First-principles data

r2SCAN (Freysoldt) run on polar HfO₂ with an O3c vacancy next to Zr and Al (Δμ(O) = −4.4 eV) (remark: Fermi level 2 eV below the conduction edge) finished: formation energy of the defect = 2.57 eV